Computed values

Crystal & Space group & System & Method & Remark & Result & observed \\
\hline
WC-type TaC & P-6m2 & (11-20) surface, 7.6 Å film & PBEsol & doubtful & density of states within about 0.2 eV of the Fermi energy 0.366 states/eV per atom & - \\
Ni$_{2}$Zn$_{3}$Si & Fd$\bar{3}$m & neutral Ni vacancy (VNi), supercell of 24 atoms & PBE & - & average outward movement of the atoms coordinating the defect site -0.035 angstrom; greatest distance moved by any host atom 0.060 angstrom & - \\
ordered Hf$_{0.5}$Ti$_{0.5}$S$_{2}$(010) slab & Pc & film thickness 6.2 Å & PBE & - & mean distance to the closest neighbouring atom 2.357 angstrom; slab thickness d between the centres of the outermost atoms 5.514 angstrom; separation of the closest pair of atoms 2.246 angstrom & - \\
ordered InSe$_{0.25}$S$_{0.75}$ & Pm & N-on-S substitution (NS) (site 1 of 3), 1 in every 12 substituted & PBE+D4 & doubtful: it includes the strain energy of another functional's geometry & substitution energy E$_{sub}$ 3.01 eV & - \\
zinc silicon nitride & R$\bar{3}$m & neutral Si vacancy (VSi), 28 atoms per supercell, pure elements as reference & PBEsol & - & ΔE$_{f}$ 7.57 eV & - \\
EuCd$_{2}$As$_{2}$(0001) slab & P$\bar{3}$m1 & film thickness 7.3 Å & PBE & - & net magnetization 1.39 μ_B/atom & - \\
GaInAsBi(11$\bar{2}$0) slab & R3m & film thickness 6.7 Å & WC & - & VBM depth below vacuum 4.54 eV & - \\
zinc-blende BP & F-43m & (110) surface, 16.0 Å film & HSE06 & - & EA 4.78 eV & - \\
CoCu & C2/m & (100) surface, 8.2 Å film & PBE & - & WF 4.85 eV & - \\
ordered Si$_{0.5}$Ge$_{0.25}$Sn$_{0.25}$ & R3m & neutral Sn self-interstitial (Sn$_{\mathrm{i}}$), supercell of 52 atoms & LDA & - & density of states within about 0.4 eV of the Fermi energy 0.135 states/eV per atom & - \\
germanium(II) sulfide & - & 2D form & SCAN & - & VBM depth below vacuum 5.37 eV & - \\
Sc$_{2}$Ge$_{2}$Te$_{5}$ & P$\bar{3}$m1 & neutral Te antisite on the Ge site (TeGe), 36 atoms per supercell, pure elements as reference & LDA & doubtful: it includes the strain energy of another functional's geometry & ΔE$_{f}$ 1.63 eV & - \\
tantalum(IV) selenide & P6$_{3}$/mmc & 2D form, 4-layer & r2SCAN & - & density of states within about 0.2 eV of the Fermi energy 0.772 states/eV per atom & - \\
bismuth triselenide(001) slab & Pnma & film thickness 11.4 Å & PBE & - & EA 4.40 eV & - \\
ordered AlTa$_{0.5}$Nb$_{0.5}$O$_{4}$ & P1 & N-on-O substitution (NO) (site 4 of 8), 1 in every 24 substituted & PBE & doubtful & maximum spin magnetic moment on a single atom 0.462 μB & - \\
ordered Sn$_{0.5}$Ge$_{0.5}$Sb$_{2}$Se$_{2}$Te$_{2}$ & Cm & 2D form, thickness 1 layer & r2SCAN+rVV10 & doubtful & EA 4.81 eV & - \\
WMo$_{2}$VS$_{3}$O$_{5}$ & Cm & - & PBE+D3(BJ) & - & volume 13.8 A^3/atom & - \\
ordered Ti$_{0.5}$Zr$_{0.5}$C(110) slab & P4/mmm & film thickness 15.9 Å & PET-OMAD-S (machine-learned potential) & - & E$_{surf}$ 1.68 J/m2 & - \\
body-centered cubic gold(001) slab & - & film thickness 5.0 Å & r2SCAN & - & WF 4.88 eV & Au (fcc, Fm-3m): work function = 5.47 eV (single crystal, (001) face) \\
rubidium fluosilicate(110) slab & Fm$\bar{3}$m & film thickness 6.1 Å & HSE06@PBE & - & VBM depth below vacuum 9.81 eV & - \\
t-elemental selenium & - & neutral Se vacancy (VSe), supercell of 27 atoms & HSE06+D3(BJ) & - & computed maximum bandgap in the neighbourhood of the Fermi energy 0.624 eV; computed ε(lowest unoccupied) − ε(highest occupied) 0.078 eV & undoped Se (hexagonal, P3121): band gap = 1.74 eV (300 K) \\
Mo$_{2}$CuAl$_{5}$ & P4/mmm & neutral Cu antisite on the Mo site (CuMo) (next to 12 Al), 32 atoms per supercell, pure elements as reference & PET-MAD-S 1.6 (machine-learned potential) & - & ΔE$_{f}$ 1.39 eV & - \\
VMo$_{2}$GeSi$_{5}$(010) slab & Cm & film thickness 6.8 Å & PBEsol & - & mean distance to the closest neighbouring atom 2.541 angstrom; slab thickness d between the centres of the outermost atoms 4.860 angstrom; separation of the closest pair of atoms 2.491 angstrom & - \\
TaTi$_{3}$Si$_{4}$ & Pmmm & - & PW91 & - & enthalpy of formation -0.43 eV atom⁻¹ & - \\